Simulation summary

HSE06-D3(BJ)//r2SCAN+rVV10 run on (0001) face of beta-Si3N4 carrying 6.0 NH2 and 6.0 NH groups per square nanometer, etch step (*N)2(*NH)GeF + HCl(g) → (*N)2GeClF···*NH2 (HCl adding across the Ge-N back bond (to *NH); Ge in place of the reacting Si atom), 1.50 nm² cell (remark: not checked against measurements) finished: reaction energy (from the separated reactants to the product) = -0.09 eV
binary-encounter-Bethe (BEB) theory on Hartree-Fock orbitals with an ωB97M-V threshold run on gaseous Si(OMe)3(OEt), name: ethoxytrimethoxysilane (remark: not checked against measurements) finished: peak total electron-impact ionization cross section = 21.3 Å², electron energy at the peak of the ionization cross section = 86 eV
PBEsol run on Cs-I, r2SCAN structure finished: product ρλ of resistivity and mean free path (constant mean free path) = 31.3 ×10⁻¹⁶ Ω m²
ωB97M-V/C-PCM//B3LYP-D4 with no outer waters run on Ni(CH2N5)(H2O)5+ + CH2N5- = Ni(CH2N5)2(H2O)4 + H2O (aqueous), ligand, in any protonation state: 5-aminotetrazolate (remark: the same calculation in ωB97M-V/SMD missed its lab check) finished: log10 of the binding constant at 25 °C = 6.9
optB88-vdW//rev-vdW-DF2 run on SiHBr* → SiH* + Br* on the Si-terminated tetragonal WSi2(112) surface (remark: the same calculation in rev-vdW-DF2 missed its lab check; the surface itself rearranges) finished: activation barrier from the adsorbed reactant = 0.15 eV
scalar-relativistic r2SCAN run on isolated neutral F–Sc atom pair, lowest electronic state found, relative to the separate atoms (remark: not checked against measurements) finished: interaction energy (1.5 Å apart) = -4.383 eV
PBEsol run on bare p(2x2) Si(100) slab with buckled Si–Si dimers, band of the symmetric Si-C stretch of CH3 bonded to Si (one mode per cell) at the reacting site after the step SiMe3Cl → SiMe3* + Cl*, 1.2 nm² cell (remark: the product may have lower forms) finished: harmonic wavenumber = 608 cm-1
r2SCAN-D4//ωB97X-D3(BJ) run on gas-phase F⁺ formation via e⁻ + IF → I + F⁺ + 2e⁻ (remark: not checked against measurements) finished: thermochemical threshold energy at 0 K = 20.22 eV
CCSD(T)-corrected RPA+rSE//r2SCAN+rVV10 run on MoOCl4/α-cristobalite SiO2(101), surface groups: 2.4 OSiMe3 nm⁻² + 2.4 OH nm⁻², coverage 0.61 per nm², intact (remark: not checked against measurements; one of several forms of this termination) finished: adsorption energy (negative if bound) = -0.55 eV
ωB97M-V//ωB97X-D3(BJ) run on gas-phase dissociative ionization e⁻ + In(allyl)3 → In(allyl)2⁺ + allyl + 2 e⁻ (remark: not checked against measurements) finished: thermochemical threshold energy at 0 K = 7.89 eV
HSE06-D3//r2SCAN+rVV10 run on AlCl3 on GaN(10-10) with every top Ga capped by one NH2 and every top N capped by one H, coverage 1.01 per nm², intact (remark: not checked against measurements; counts from the monomer, though the vapour can be largely dimers) finished: adsorption energy (negative if bound) = -3.00 eV
PBE0-D3(BJ) run on gas-phase reaction Ge(NHtBu)4 → Ge(NH2)(NHtBu)3 + Me2C=CH2 (remark: not checked against measurements) finished: activation enthalpy at 298 K (one step) = 259.2 kJ/mol, activation entropy at 298 K and 1 bar (one step) = -8 J/(mol K)
r2SCAN-D4//ωB97X-D3(BJ) run on reaction RuH(PF3)(g) → RuH(g) + PF3(g) (remark: not checked against measurements) finished: bond dissociation energy at 0 K = 2.26 eV
r2SCAN+rVV10 run on Li single atom on pristine 1T-phase HfS2 monolayer, free-standing (remark: not checked against measurements; may not be converged) finished: barrier to pass through the sheet from where it lands = 3.99 eV
r2SCAN + defect scattering theory run on trigonal Pt2Al3 [No. 164], N in an interstitial position (N(i)) (remark: not checked against measurements) finished: residual resistivity in the dilute limit (averaged over directions) = 26.1 μΩ cm per at.%, residual resistivity in the dilute limit (along a) = 18.9 μΩ cm per at.%, residual resistivity in the dilute limit (along c) = 40.6 μΩ cm per at.%
LC-ωPBE-D3(BJ)/SMD//B3LYP-D4 with no outer waters run on [Pt(H2O)4]²⁺ + NO3⁻ = [Pt(NO3)(H2O)3]⁺ + H2O (aqueous), ligand, in any protonation state: nitrate (remark: the same calculation in ωB97M-V/SMD missed its lab check; the method's mean absolute error on like measurements is 8.8 log units) finished: log10 of the binding constant at 25 °C = 4.0
LAK on r2SCAN geometries run on GaN (P63mc) with Te on 2.08% of the N sites (9.2×10²⁰ cm⁻³), periodic array of neutral dopants, at the undoped r2SCAN lattice, no spin-orbit coupling (remark: not checked against measurements) finished: shift of the valence band edge on doping (aligned at the host's cores) = 0.095 eV, spectral weight kept by the valence band edge = 80 %, share of the valence band edge on Te = 11 %, shift of the conduction band edge on doping (aligned at the host's cores) = -0.034 eV, spectral weight kept by the conduction band edge = 94 %, share of the conduction band edge on Te = 0.6 %
r2SCAN-D4//ωB97X-D3(BJ) run on dissociative attachment process e + MoFCl → F⁻ + MoCl in the gas phase (remark: not checked against measurements) finished: thermochemical threshold energy at 0 K = 1.84 eV
PBEsol on r2SCAN+rVV10 geometries run on Hf_Al at the 180° (21-30) domain wall in wurtzite AlN, an IDB* with a kink every 2½ cells, whose step moves those kinks, charge +1, one defect per 82 Å² of wall (remark: not checked against measurements; uncorrected for its images' field, which can attract the wall) finished: binding energy to the wall (positive if they attract) = 0.046 eV, size of its energy difference between the two domains = 0.000 eV
ωB97M-V//ωB97X-D3(BJ) run on gaseous RhOCl, name: chlorooxorhodium finished: ground-state spin multiplicity = 3
r2SCAN ΔSCF on r2SCAN+rVV10 geometries run on hydroxylated w-ZnO(0001) with a bridging OH coverage of 5.6 nm⁻², surface O atom (bonded to H and Zn, and to Ga of the adsorbate; 0.5 Å above the adsorbate-free surface's top heavy atom) beside the adsorbed product of the step O-GaEt2* + H2O → O-GaEt(OH)* + C2H6 (earlier: GaEt3 binds at O-H and loses Et as C2H6), coverage 0.92 per nm² (remark: its lab check passed, but had no case like this; the slab has an unscreened polarization field; the slab's own field lowers the top's lines by roughly 0.2 eV against the substrate's; the product may have lower forms) finished: core-level O 1s binding energy (from the vacuum level of the adsorbate-free surface, calibrated to one measured line) = 534.85 eV, core-level O 1s binding-energy shift (relative to the substrate's own line) = 1.57 eV, initial-state part of the O 1s shift (relative to the substrate's own line) = 0.43 eV
B2GP-PLYP-D3(BJ)//ωB97X-D3(BJ) run on gas-phase dissociative electron attachment e⁻ + RhCp(C2Me2) → Rh(C2Me2)⁻ + Cp, C2Me2: 2-butyne (remark: not checked against measurements) finished: thermochemical threshold energy at 0 K = 3.35 eV
PBEsol run on m-phase ZrO2 (P21/c) containing magnesium at 3.12% and niobium at 6.25% of all cations, stress-free, one quasi-random Zr29Nb2MgO64 cell (remark: not checked against measurements) finished: mean optical permittivity = 5.37
harmonic transition-state theory on r2SCAN+rVV10//rev-vdW-DF2 run on surface reaction Al(CH3)2Cl2(ads) + Ti(CH3)Cl2(ads) → Ti(CH3)2Cl2(ads) + Al(CH3)Cl2(ads) on Al-terminated Al3Ti(110) (remark: the same calculation in rev-vdW-DF2 missed its lab check on barriers; may include the slab's own magnetism; close to its periodic image, so may depend on the cell's size; only an estimate, as no saddle converged) finished: log10 of the forward rate constant in s⁻¹ (200 °C, per site at unit coverages) = 2.4, log10 of the forward rate constant in s⁻¹ (300 °C, per site at unit coverages) = 3.9, log10 of the forward rate constant in s⁻¹ (400 °C, per site at unit coverages) = 5.0
r2SCAN on r2SCAN+rVV10 geometries run on gaseous tetraethyltin (SnEt4), C atom (bonded to 3 H and C; one of 4 alike), isolated molecule finished: Bader charge of C (ground state) = 0.12 e, Bader charge of C (with the core hole, counting its charge) = -1.07 e
r2SCAN run on amorphous indium gallium zinc oxide with an atomic ratio of In:Ga:Zn = 3:1:2, O atom (bonded to 3 In and 1 Zn at 2.06 to 2.17 Å), defect-free, quenched sample 6 (remark: such values missed their lab check; a learned potential made the glass) finished: quadrupole coupling C_Q of ¹⁷O = 1.24 MHz, field-gradient asymmetry η = 0.85
r2SCAN+rVV10 run on pristine W(110), inhibitor layer of 1,2,4-triazole (bound by triazole → C2H3N3*), 1.48 nm² cell (remark: this method missed its lab check on layers' densities and losses; sensitive to the site) finished: reaction energy per added molecule (from 0 to 0.7 per nm²) = -5.58 eV, reaction energy per added molecule (from 0.7 to 1.3 per nm²) = -5.10 eV, reaction energy per added molecule (from 1.3 to 2 per nm²) = -4.86 eV, reaction energy per added molecule (from 2 to 2.7 per nm²) = -4.28 eV, reaction energy per added molecule (from 2.7 to 3.4 per nm²) = -3.01 eV
a mean-field microkinetic model on r2SCAN+rVV10//rev-vdW-DF2 (worse than guessing on published processes) run on RhSi growth on the Si-terminated (011) surface of MnP-type RhSi (lattice parameters b < a < c) by thermal ALD with (C5H5)Rh(C2H4)2 first and SiH2I2 second, doses: 10 Pa for 2 s then 100 Pa for 10 s, with 5 s purges (remark: this model missed its lab check; the model has no sink for the precursor's carbon, so any that stays limits growth; some by-products' volatility is assumed; no growth of RhSi, with solid SiC favoured; that may be false, as this functional puts deposition too far uphill) finished: net Rh growth per cycle (200 °C) = 0.00 atoms/nm², net Si growth per cycle (200 °C) = 0.00 atoms/nm², net Rh growth per cycle (300 °C) = 0.14 atoms/nm², net Si growth per cycle (300 °C) = 0.18 atoms/nm²
r2SCAN + Boltzmann transport run on D513 Cu2Al3(11-20) under a thin melt-quenched TiN layer, layer of 44 atoms per nm², mean of 2 samples, 142 Å² surface cell (remark: this method missed its lab check on pure metals; a learned potential made the layer; so thin a layer can crystallize, which makes the result depend on the cell; a wider cell would probably scatter more) finished: diffuseness 1 - p of electron scattering (share of drift momentum lost, 0 if specular) = 0.835, added resistivity times thickness per surface of a thick film (averaged over current directions) = 23.72 μΩ cm nm, added resistivity times thickness per surface of a thick film (current along [0001]) = 28.52 μΩ cm nm, added resistivity times thickness per surface of a thick film (current along [1-100]) = 18.90 μΩ cm nm
PBEsol ΔSCF on r2SCAN+rVV10 geometries run on H-terminated Si0.5Ge0.5(100)-(2×1) (one H per dimer atom), C atom (in C12H15Ru; bonded to H, 2 C and Ru; one of 7 alike) of reacted (benzene)(1,3-cyclohexadiene)ruthenium (turned into C12H15Ru (with H from the slab, on Si)), coverage 0.82 per nm² (remark: not checked against measurements; one random arrangement of the alloy; other products may be lower) finished: core-level C 1s binding-energy shift (relative to C bonded to H, 2 C and Ru in gaseous Ru(C6H6)(chd), 1.42, 1.43 and 2.13 Å from its heavy neighbours) = -0.47 eV
RPBE//rev-vdW-DF2 run on CNH2* → CNH* + H* on the Si-terminated tetragonal MoSi2(112) surface (remark: not checked against measurements) finished: reaction energy (each species adsorbed separately) = 0.02 eV
RPBE//rev-vdW-DF2 run on C2 adsorbate on the silicon-terminated (111) face of TiSi2 in the C54 structure (remark: the same calculation in rev-vdW-DF2 missed its lab check) finished: formation energy (against CH4(g) and H2(g)) = 4.28 eV